Ag_Zn-F_O in wurtzite zinc monoxide in P6_3mc (charge +1, spin 1/2, about Cs symmetry, nucleus: Zn with 4 O at 1.96 to 1.99 Å, 3.25 Å from the atom with the most spin, mean of 2 alike) was studied in HSE06 (remark: the isotropic part lacks core polarization), where its isotropic hyperfine coupling constant of ⁶⁷Zn equals -5.11 MHz and its ⁶⁷Zn dipolar hyperfine coupling T (A∥ = a_iso + 2T) equals -0.41 MHz.

Hf on Al's site next to Zn on Al's site in α-Al2O3 in R-3c (charge -1, spin 1/2, about C1 symmetry, nucleus: Zn with 6 O at 1.91 to 2.25 Å, part of the defect, 2.82 Å from the atom with the most spin) was studied in HSE06 (remark: the isotropic part lacks core polarization), where its isotropic hyperfine coupling constant of ⁶⁷Zn equals 2.48 MHz and its ⁶⁷Zn dipolar hyperfine coupling T (A∥ = a_iso + 2T) equals 0.43 MHz.

Zn_Ga-H_i in zinc-blende gallium monophosphide (charge -1, spin 1/2, about Cs symmetry, nucleus: Zn with 4 P at 2.33 to 2.42 Å and 1 H at 2.44 Å, part of the defect, 3.89 Å from the atom with the most spin) was studied in HSE06 (remark: this charge is never the stable one; the isotropic part lacks core polarization), where its isotropic hyperfine coupling constant of ⁶⁷Zn equals 36.4 MHz and its ⁶⁷Zn dipolar hyperfine coupling T (A∥ = a_iso + 2T) equals 2.12 MHz.